{"compound": "CaPb2Zr3O9", "space_group": "Amm2", "method": "MACE-MPA-0 (machine-learned potential)", "remark": "without LO-TO splitting", "highest optical phonon frequency at Γ [cm^-1]": 766}
{"compound": "CuAu-ordered In0.5Ga0.5P", "method": "DFT-PBE", "a [angstrom]": 4.042, "lattice parameter c [angstrom]": 5.763, "density ρ [g cm⁻³]": 4.347, "average nearest-neighbor distance ⟨d_NN⟩ [angstrom]": 2.449}
{"compound": "SrPbF4", "space_group": "R-3m", "method": "DFT-PBE", "remark": "without LO-TO splitting", "highest optical phonon frequency at Γ [cm^-1]": 290}
{"compound": "tin oxide SnO2", "space_group": "P21/c", "system": "fixed ZrO2 cell", "method": "DFT-PBE", "average nearest-neighbor distance ⟨d_NN⟩ [angstrom]": 2.076, "⟨d⟩ from the Sn site to its 7 NNs [angstrom]": 2.180}
{"compound": "mixed-valence perovskite CsAuI3", "system": "(100) plane strained biaxially by +2.4%", "method": "HSE06@PBE", "theoretical lowest direct band-gap energy E_dir [eV]": 1.266, "experiment": "unstrained CsAuI3 (distorted perovskite, I4/mmm): optical gap = 1.31 eV (optical reflectivity)"}
{"compound": "Sb3GaP4", "space_group": "Cm", "method": "DFT-PBEsol", "remark": "without LO-TO splitting", "highest optical phonon frequency at Γ [cm^-1]": 302}
{"compound": "AlGaNP", "space_group": "Pm", "method": "DFT-PBE", "minimum optical phonon frequency ω_min at the Γ point (imaginary modes negative) [cm^-1]": 59.07}
{"compound": "lead cadmium sulfide Pb5CdS6", "space_group": "C2/m", "method": "SevenNet-0 (machine-learned potential)", "ΔH_f [eV/atom]": -0.53}
{"compound": "yttrium scandium indium nitride YSc2InN4", "space_group": "I4/mmm", "system": "[110]–[001] shear strain: +2.25%", "method": "DFT-PBEsol", "minimum optical phonon frequency ω_min at the Γ point (imaginary modes negative) [cm^-1]": 114.8}
{"compound": "ordered SnS0.25Se0.25Te0.5", "space_group": "P2/m", "system": "fixed Pb4SSeTe2 cell", "method": "HSEsol", "theoretical E_gap [eV]": 0.23}
{"compound": "AuCd-type MoPt", "method": "DFT-PBE", "N(E) within ~0.2 eV of E_F [states/eV per atom]": 0.714, "average Fermi velocity [10⁵ m/s]": 3.801}
{"compound": "cadmium zirconium oxide CdZrO3", "space_group": "R3c", "method": "DFT-PBE", "conduction-band effective mass [m0]": 0.42}
{"compound": "intermetallic LiRhSc2", "space_group": "Fm-3m", "method": "DFT-r2SCAN", "ΔH_f [eV/atom]": -0.57}
{"compound": "ordered Hf0.5Zr0.5O2", "space_group": "Cmmm", "system": "(001) plane strained biaxially by +1.5%", "method": "DFT-PBE", "elastic strain energy [meV/atom]": 5.793, "direction-averaged in-plane stress σ_ip (positive for tension) [GPa]": 4.827}
{"compound": "CaZn3O4", "space_group": "R3m", "method": "rigid-ion Morse (force field)", "V/N [A^3/atom]": 13.2}
{"compound": "intermetallic TiTa5Ru6", "space_group": "P2/m", "method": "MACE-MPA-0 (machine-learned potential)", "V/N [A^3/atom]": 15.8}
{"compound": "Li4TaBiV2O12", "space_group": "R3", "system": "(0001) plane strained biaxially by +2.4%", "method": "DFT-PBEsol", "ε_zz (z normal to the (0001) plane) [%]": -1.219}
{"compound": "Pt6GeSi2", "space_group": "P31m", "system": "+2.25% (0001) biaxial strain, out-of-plane dimension fixed", "method": "AM05", "N(E) within ~0.2 eV of E_F [states/eV per atom]": 0.180}
{"compound": "niobium carbide NbC", "space_group": "P63mc", "system": "10 GPa", "method": "DFT-PBE", "N(E) within ~0.4 eV of E_F [states/eV per atom]": 0.501, "enthalpy relative to the zinc-blende phase [meV/atom]": -121.7}
{"compound": "In2PCl", "space_group": "P-6m2", "system": "at 1 GPa", "method": "DFT (LDA)", "theoretical lowest direct band-gap energy E_dir [eV]": 0.325}
{"compound": "ordered Mg0.5Zn0.5O", "space_group": "Cmmm", "system": "(001) plane strained biaxially by -1.6%", "method": "rigid-ion Morse (force field)", "remark": "without LO-TO splitting", "highest optical phonon frequency at Γ [cm^-1]": 702}
{"compound": "Ta3SbSe10", "space_group": "P4mm", "method": "DFT-PBE", "V/N [A^3/atom]": 44.7}
{"compound": "ordered Ge0.75Sn0.25Se0.875Te0.125", "space_group": "Pm", "method": "PET-OMAD-S (machine-learned potential)", "remark": "without LO-TO splitting", "highest optical phonon frequency at Γ [cm^-1]": 189}
{"compound": "strontium manganese iron oxide Sr2MnFeO6", "space_group": "P4/mmm", "system": "[110]–[001] shear strain: +2.25%", "method": "WC", "N(E) within ~0.2 eV of E_F [states/eV per atom]": 0.236, "degree of spin polarisation around E_F [%]": 22.71, "maximum site-projected spin moment [μB]": 2.736}